DFT results

crystal; system; theory; remark; energy change on moving the solute from a substitutional site in bulk Ir to the segregation site [eV]
Ru at the Σ7 (321)[-111] symmetric tilt grain boundary in fcc Ir; substituting for Ir 0.5 Å from the boundary plane, one solute atom per 0.83 nm²; r²SCAN; this method missed its lab check; 0.15